DFT results

r2SCAN molecular dynamics gives the recoil ejection of SiF3 from the surface of HF-modified H:Si0.5Ge0.5(100)-(2×1) (3.3 added HF/nm², originally one H per dimer atom) (whole SiF3 group kicked along the outward surface normal, 1 Si–Ge bond to the surface, group's Si atom 1.40 Å below the topmost atom, 1.22 nm² cell, 0 K) (remark: not checked against measurements; the threshold for a recoil of one of its atoms alone could be quite different) a threshold recoil energy of 4.40 eV and a ratio of the threshold recoil energy to the frozen-atom removal energy of 1.46.

r2SCAN molecular dynamics gives the recoil ejection of SiF from the surface of Si(100)-(2×1):H surface (one H per dimer atom) after substitution of F for H at 5.1 sites/nm² (1.18 nm² cell, 0 K, initial velocity along the outward normal given to the whole SiF unit, which is anchored by 3 Si-Si bonds and whose Si sits 1.52 Å below the top atom) (remark: this method missed its lab check on differences between elements' cohesive energies; the threshold for a recoil of one of its atoms alone could be quite different) a threshold recoil energy of 8.27 eV and a ratio of the threshold recoil energy to the frozen-atom removal energy of 1.31.

r2SCAN molecular dynamics gives the recoil ejection of O from the surface of fluorinated monoclinic HfO2(001), with 7.6 bridging F per nm² (O sitting 1.71 Å below the top atom, 3-fold coordinated to substrate Hf, kicked straight out along the normal, lateral cell area 1.06 nm², 0 K) (remark: not checked against measurements) a threshold recoil energy of 11.8 eV and a ratio of the threshold recoil energy to the frozen-atom removal energy of 1.19.

r2SCAN molecular dynamics predicts that the recoil ejection of N from the surface of pristine (100) facet of TiN (outermost surface N, 5-fold coordinated to Ti, kicked straight out along the normal, lateral cell area 0.71 nm², 0 K) (remark: not checked against measurements) has a threshold recoil energy of 9.38 eV and a ratio of the threshold recoil energy to the frozen-atom removal energy of 1.12.

r2SCAN molecular dynamics predicts that the recoil ejection of H from the surface of a-SiO2 surface at a free OH coverage of 1.4 per nm² (outermost H atom with 1 H-O bond to the surface, recoil along the outward surface normal, 1.45 nm² cell, 0 K) (remark: not checked against measurements; a learned potential made the glass) has a threshold recoil energy of 7.05 eV and a ratio of the threshold recoil energy to the frozen-atom removal energy of 1.32.

r2SCAN molecular dynamics gives the recoil ejection of W from the surface of clean W(100) surface (kick along the outward normal to the W atom, which has 9 W-W bonds to the surface and is outermost, 0.80 nm² cell at 0 K) (remark: this method missed its lab check on differences between elements' cohesive energies; r2SCAN probably overstates the slab's magnetism; the free atom's calculated spin isn't the real one's) a threshold recoil energy of 8.55 eV and a ratio of the threshold recoil energy to the frozen-atom removal energy of 1.09.

r2SCAN molecular dynamics gives the recoil ejection of Cu from the surface of bare Cu(111) (kick along the outward normal to the Cu atom, which has 9 Cu-Cu bonds to the surface and is outermost, 0.66 nm² cell at 0 K) (remark: this method missed its lab check on differences between elements' cohesive energies; may be off, as the trajectory didn't conserve energy well) a threshold recoil energy of 5.03 eV and a ratio of the threshold recoil energy to the frozen-atom removal energy of 1.07.

r2SCAN molecular dynamics gives the recoil ejection of NH from the surface of F- and NH-containing amorphous Si3N4 after atomic rearrangement (center-of-mass impulse on NH along the outward normal, with its N atom 0.68 Å below the highest atom and 2 N-Si bonds to the substrate, cell area 1.16 nm², T = 0 K) (remark: not checked against measurements; a learned potential made the glass; the threshold for a recoil of one of its atoms alone could be quite different) a threshold recoil energy of 8.44 eV and a ratio of the threshold recoil energy to the frozen-atom removal energy of 1.23.